DFT results

When Pd6TeSe5 in No. 155 is calculated with DFT (PBE) (remark: doubtful: it includes the strain energy of another functional's geometry), the energy of mixing ΔE_mix (reference states: PdSe and PdTe, both in space group P63/mmc) is 10.75 meV atom⁻¹.